Computed values

We ran optB88-vdW on rev-vdW-DF2 geometries on an ordered monolayer of the phosphonic acid C6H6F9O3P (R-PO(OH)2 → RPO3H* + H*, R = 1H,1H,2H,2H-perfluorohexyl, H* on a surface anion) on bare rutile TiO2(110) (molecules packed at 2.61 per nm², 1 to a cell) (remark: not checked against measurements; sensitive to the slab's thickness) and found that its reaction energy per molecule relative to the uncoated surface and gas-phase molecules (negative = favorable) is -3.38 eV.
When an O atom (bonded to 1 In and 2 Ga; to 1 In, 1 Ga and 1 Zn without the defect; 2.62 Å from the defect) at interstitial H (charge -1; as H on metal; nearest metals Zn at 1.6 Å, Ga at 1.7 Å, Ga at 3.2 Å, Ga at 3.5 Å and Zn at 3.6 Å) in amorphous In-Ga-Zn-O (In:Ga:Zn = 2:3:1) is calculated with DFT (r2SCAN) (remark: such values missed their lab check; a learned potential made the glass; usually not the lowest form at this charge), the ¹⁷O NMR quadrupolar coupling parameter C_Q is 4.75 MHz and the quadrupolar asymmetry is 0.47.